* polar orthorhombic (Pca21) HfO2 with Al on 6.25% of the cation sites and compensating vacancies on 1.56% of the O sites, with the dopants filling adjacent cation planes in turn, normal to the polar phase's c axis, stress-free, Hf30Al2O63 cell, uniform polarization reversal through the tetragonal structure: r2SCAN (remark: not checked against measurements; the tetragonal structure is distorted) polarization switching barrier 65.0 meV per formula unit, ΔE between final and initial polarization states, E_final − E_initial, with dopants kept on their original sites 42.2 meV per formula unit, spontaneous polarization Ps (half the switched charge along c) 44.2 μC cm⁻²
* a-InGaZnO4 (low density, 5.53 g/cc), In atom (with a share of the trapped electrons; neighbours O at 2.12, 2.21, 2.24 and 2.42 Å; nearest metal In at 2.77 Å; 4.03 Å from the defect) at interstitial H (charge -1; as a hydroxyl; nearest metals Zn at 2.4 Å, Zn at 2.4 Å, Ga at 2.5 Å, In at 2.9 Å and Ga at 2.9 Å): HSE06 ΔSCF on r2SCAN geometries (remark: not checked against measurements; a learned potential made the glass; metals trap two of the electrons, and in HSE06 such forms are almost never as stable as charge +1; includes a lasting rearrangement of the glass; without the cell's charged background, about 0.2 eV higher per unit of positive charge) In 3d binding energy relative to the average for indium in the defect-free film -0.28 eV